MN12-SX run on WPt2SSe5 (P3m1) finished: computed band gap Eg = 0.00 eV
HISS run on Fe3Ga2Si4 (No. 63), with the lattice vectors of Fe3Al2Si4 finished: computed band gap Eg = 0.00 eV
rev-vdW-DF2 run on ZnHg3P8 (No. 12), +0.75% biaxial strain parallel to (100) finished: computed band gap Eg = 0.00 eV
HSE06 run on Mg2PbCl6 (P-31m), +1.5% biaxial strain in the (0001) plane finished: computed band gap Eg = 5.23 eV
SG4 run on Ti2Ta5 (No. 139), -2.4% biaxial strain parallel to (100) finished: computed band gap Eg = 0.00 eV
HSE06 run on Mn3NP (No. 63) finished: computed band gap Eg = 0.00 eV
GW (G0W0 from HSE06) run on Be2STe (I-42d) finished: computed band gap Eg = 3.54 eV
SCAN0 run on Bi2TlS4Cl (No. 12), under 1.5 GPa finished: computed band gap Eg = 2.48 eV